Calculated properties

| crystal | case | functional | remark | quadrupole coupling eQVzz/h of ¹⁴N [MHz] | net spin on the atom (in its Voronoi cell) [electrons] |
|---|---|---|---|---|---|
| β-N4Si3 | vacancy–boron complex (VN–BSi), charge -1, spin 1/2, on the N site with 3 Si at a mean 1.73 Å, about Cs symmetry, nucleus: N with 3 Si at 1.71 to 1.80 Å, 1.8 Å from the atom with the most spin, mean of 2 alike | r2SCAN on HSE06 geometries | this charge is never the stable one | -2.18 | 0.034 |